Computed values

OH-terminated amorphous HfO2 (6.7 OH nm⁻²), reaction O-H* + HfCp(OMe)3 → O-Hf(C5H5)(OMe)2* + MeOH (HfCp(OMe)3 = (cyclopentadienyl)trimethoxohafnium) at a full inhibitor layer of butanethiol (bound by BuSH + OH* → C4H9S* + H2O; 3.3 per nm²), 1.19 nm² slab cell, gas phase at 10 Pa by transition-state theory on r2SCAN+rVV10 (remark: not checked against measurements; a surface atom is drawn up, over an unknown barrier; an unconfirmed saddle; one patch of a glass that a learned potential made; with estimated vibrations) -> log10 of the pre-exponential factor for the reaction from the adsorbed state in s⁻¹ at 250 °C 7.3, log10 of the rate constant from the adsorbed state in s⁻¹ at 250 °C -1.7
clean Mo(110), reaction C4H9S* + H2 → BuSH + H* at a full inhibitor layer of butanethiol (bound by BuSH → C4H9S* + ½ H2; 5.9 per nm²), 1.54 nm² slab cell, gas phase at 10 Pa by transition-state theory on rev-vdW-DF2//r2SCAN+rVV10 (remark: r2SCAN+rVV10 missed its lab check on layers' densities and losses; a higher saddle may lie on the way; an upper limit; the loss may only thin the layer) -> lg(r_net / s⁻¹) per site, competing pathways excluded, T = 150 °C -12.5, lg(r_net / s⁻¹) per site, competing pathways excluded, T = 250 °C -8.5, lg(r_net / s⁻¹) per site, competing pathways excluded, T = 350 °C -5.8, lg(r_net / s⁻¹) per site, competing pathways excluded, T = 450 °C -3.9
clean Cu(111), reaction Hf(NMe2)4 → Hf(NMe2)3* + NMe2* (Hf(NMe2)4 = tetrakis(dimethylamido)hafnium) at a full inhibitor layer of octylphosphonic acid (bound by OctPO3H2 → PC8H18O3* + ½ H2; 5.4 per nm²), 1.48 nm² slab cell, gas phase at 10 Pa by transition-state theory on optB88-vdW//r2SCAN+rVV10 (remark: not checked against measurements; a surface atom is drawn up, over an unknown barrier; from a constrained structure, not a true saddle; its electronic state is in doubt; the inhibitors move aside, over an unknown barrier; with estimated vibrations) -> activation energy of the reaction from the adsorbed state, from the local Arrhenius slope at 250 °C 4.33 eV, log10 of the rate constant from the adsorbed state in s⁻¹ at 250 °C -31.8, lg of the reactive collision probability at the surface at 250 °C -44.8
AlN(0001) with 0.75 ML NH2 and 0.25 ML NH3 on the surface Al atoms, after the reaction N-H* + MoO2Br2 → N-MoO2Br* + HBr, reaction MoO2Br* + H2 → MoHOBr(OH)*, 1.00 nm² slab cell, gas phase at 10 Pa by transition-state theory on optB88-vdW//r2SCAN+rVV10 (remark: not checked against measurements; the adsorbed and transition states count from slightly different forms of the surface; the polar slab has an unscreened field; the precursor's own reaction is doubtful; the product can fall back, so it assumes a further step that takes 1 s; the reference surface relaxed to a lower form; with estimated vibrations) -> lg(r_net / s⁻¹) per site, competing pathways excluded, T = 150 °C -21.2, lg(r_net / s⁻¹) per site, competing pathways excluded, T = 250 °C -19.1, lg(r_net / s⁻¹) per site, competing pathways excluded, T = 350 °C -17.7, lg(r_net / s⁻¹) per site, competing pathways excluded, T = 450 °C -16.6